First-principles data

Compound & Symmetry & Theory & Minimum optical phonon frequency ω$_{min}$ at the Γ point (imaginary modes negative) [cm^-1] \\
\hline
NaLaRu$_2$O$_6$ & P4/mmm & SevenNet-l3i5 (machine-learned potential) & -74.87 \\